First-principles data

## wurtzite AlN alloyed with Ca and Zr at 16.7% and 16.7% of the cation sites, respectively, (0001) film, +3% biaxial strain, one Al₃₂Ca₈Zr₈N₄₈ SQS, single-domain
DFT (LDA) results
remark: not checked against measurements
piezoelectric constant e33: 3.00 C/m²
piezoelectric constant e31: -0.55 C/m²
piezoelectric constant e15: -0.15 C/m²
piezoelectric constant e31,f of a clamped film: -2.78 C/m²

## amorphous InGaZnO4, Ga atom (bonded to 5 O at 1.89 to 2.04 Å), defect-free, quenched sample 2
HSE06 on r2SCAN geometries results
remark: such values missed their lab check; a learned potential made the glass
quadrupole coupling C_Q of ⁷¹Ga: -10.3 MHz

## gas-phase ion-pair formation e⁻ + ZnMe(NCO) → ZnMe⁺ + NCO⁻ + e⁻
CCSD(T)//ωB97X-D3(BJ) results
remark: not checked against measurements
thermochemical threshold energy at 0 K: 8.43 eV

## fluorine-on-oxygen substitutional defect in amorphous indium-gallium-zinc oxide (In:Ga:Zn molar ratio of 10:1:1), replacing O that was bonded to In at 2.11, 2.18, 2.20 and 2.44 Å, Fermi energy at the conduction band edge, with respect to ½F₂ and ½O₂
hybrid DFT (HSE06) results
remark: a learned potential made the glass; not checked against measurements; one site in one model
formation energy (charge +1): -1.70 eV

## hydroxylated m-HfO₂(1̄11) with 2.3 terminal and 2.3 bridging OH groups per nm², band of the symmetric C-H stretch of CH3 bonded to Si (the higher in wavenumber of 2 such; one mode per cell) at the reacting site after the step O-H* + SiMe2(NMe2)2 → O-SiMe2(NMe2)* + HNMe2, slab model with a cell area of 1.3 nm²
rev-vdW-DF2 results
remark: the product may have lower forms
mean length of the stretching bonds: 1.103 Å

## amorphous mixed oxide of indium, gallium and zinc in the atomic proportions 5:1:3, O atom (bonded to 2 In and 2 Zn at 2.05 to 2.19 Å), defect-free quenched configuration #1
LAK on r2SCAN geometries results
remark: such values missed their lab check; a learned potential made the glass; the sign means little, as η is near 1
quadrupole coupling C_Q of ¹⁷O: 2.30 MHz

## MoCl₅ adsorbed on α-cristobalite SiO₂(101) with 2.4 –OSi(CH3)3 and 2.4 –OH per nm², 0.61 intact molecules per nm²
ωB97M-V//r2SCAN+rVV10 results
remark: not checked against measurements; distant slab atoms move, so it may depend on the cell's size; one of several forms of this termination
adsorption energy (negative if bound): -0.94 eV

## copper (Cu) [#225], free-standing 1.02 nm diameter [110] nanowire, 18 atoms per unit cell, T = 300 K, transport along the wire axis
PBEsol on rescaled r2SCAN geometries results
remark: not checked against measurements
ballistic conductance (Fermi level shifted by -0.2 eV): 12.5 G₀
ballistic conductance (Fermi level shifted by -0.1 eV): 11.2 G₀
ballistic conductance (Fermi level shifted by +0.1 eV): 11.3 G₀
ballistic conductance (Fermi level shifted by +0.2 eV): 13.0 G₀

## oxygen interstitial defect in a-In-Zn-O, In/Zn = 1/3, at a site where it rests at charge 0 as a peroxide ion, with O bonded to Zn at 2.00 Å, Zn at 2.08 Å, Zn at 2.22 Å, and O bonded to Zn at 2.04 Å, In at 2.13 Å, Zn at 2.13 Å
DFT (r2SCAN) results
remark: a learned potential made the glass; not checked against measurements, and a related check on crystals missed; a single hole may be bound too weakly; one site in one model; a lower form of another sort isn't counted
effective correlation energy U: -0.17 eV

## bare Ru(0001) surface, reaction AlMe3 → AlMe2* + Me* (AlMe3 = trimethylaluminium) at a full inhibitor layer of (dimethylamino)trimethylsilane (bound by SiMe3(NMe2) → SiC5H14N* + ½ H2; 1.9 per nm²), less one molecule per cell,, 10 Pa gas pressure, 1.57 nm² cell
transition-state theory on rev-vdW-DF2//r2SCAN+rVV10 results
remark: not checked against measurements; from a constrained structure, not a true saddle; the product can fall back, so it assumes a further step that takes 1 s; with estimated vibrations
log10 of the net rate per site in s⁻¹, ignoring competing reactions (150 °C): 4.1
log10 of the net rate per site in s⁻¹, ignoring competing reactions (250 °C): 3.4
log10 of the net rate per site in s⁻¹, ignoring competing reactions (350 °C): 1.5

## adsorbed CH₃CH on N/Ti-terminated TiN(100)
rev-vdW-DF2 results
net Bader charge on the adsorbate: -0.12 e
work function change on adsorption (one adsorbate per 1.07 nm²): -0.05 eV
highest harmonic wavenumber of the adsorbate: 2986 cm-1

## zinc-blende ZnS(110), with one H2S for each top Zn, a third of them split into SH and H, O atom (in ClMoO2; bonded to Mo; accepting an H bond from S; one of 2 alike) of the adsorbed product of the step S-H* + MoO2Cl2 → S-MoO2Cl* + HCl, at a coverage of 0.82/nm²
r2SCAN on r2SCAN+rVV10 geometries results
remark: the surface is metastable, as it has a lower form; the product may have lower forms
Bader charge of O (ground state): -0.87 e
range of the initial-state O 1s shifts over the like atoms (highest less lowest): 0.06 eV